Simulation summary

Formula & System & Functional & pre-kick mean Ti-N bond length to the surface [angstrom] & pre-kick mean Ti-O bond length to the surface [angstrom] & QTAIM charge of the kicked Ti atom prior to the kick [e] & Mean partial charge from Bader analysis on the nitrogen attached to it before momentum transfer [e] & Mean partial charge from Bader analysis on the oxygen attached to it before momentum transfer [e] \\
\hline
initially bare TiN(100) with 2.8 O_N substitutions per nm² & recoil ejection of Ti from the surface, Ti kicked along the outward surface normal, bonded by 3 Ti-N and 2 Ti-O bonds, 0.22 Å beneath the topmost atom, 0.71 nm² supercell, T = 0 K & r2SCAN meta-GGA & 2.02 & 2.19 & 1.74 & -1.76 & -1.42 \\